1. wurtzite gallium nitride (P6_3mc), P at the N position, charge +1, spin 1/2, about C1 symmetry, nucleus: Ga with 4 N at 1.92 to 1.97 Å, 4.98 Å from the atom with the most spin: r2SCAN on HSE06 geometries (remark: the isotropic part lacks core polarization; in a test radical the isotropic part was over 25% off the all-electron value) ⁶⁹Ga isotropic hyperfine coupling -25.5 MHz, axial hyperfine coupling constant b of ⁶⁹Ga (with A∥ = a + 2b) 3.65 MHz
2. beta-gallium oxide (C2/m), W at the Ga position, charge +2, spin 1/2, on the Ga site with 6 O at a mean 2.00 Å, about Cs symmetry, nucleus: Ga with 6 O at 1.90 to 2.12 Å, 3.14 Å from the atom with the most spin, mean of 2 alike: r2SCAN on HSE06 geometries (remark: the isotropic part lacks core polarization; in a test radical the isotropic part was over 25% off the all-electron value) ⁶⁹Ga isotropic hyperfine coupling 245 MHz, axial hyperfine coupling constant b of ⁶⁹Ga (with A∥ = a + 2b) 3.91 MHz
3. IGZO (P2/m), complex of Si at the Ga position and a Ga vacancy, Ga and Zn ordered in rows, charge -1, spin 1/2, about C1 symmetry, nucleus: Ga with 5 O at 1.85 to 2.20 Å, 1.89 Å from the atom with the most spin: DD-PBE0 on HSE06 geometries (remark: this charge is never the stable one; the isotropic part lacks core polarization) ⁶⁹Ga isotropic hyperfine coupling -90.4 MHz, axial hyperfine coupling constant b of ⁶⁹Ga (with A∥ = a + 2b) -0.84 MHz